Simulation summary

Compound & Case & Method & Remark & Transition level above valence band of 4H-SiC (+1/0) [eV] \\
\hline
missing O atom near the interface of SiO$_{2}$ with 4H-SiC(11-20) & d = 2.2 Å from interface 2 into a-SiO$_{2}$, local coordination 2 × Si & TASK & one site in one model; one charge is only metastable; the same calculation in HSE06 missed its lab check & -1.87 \\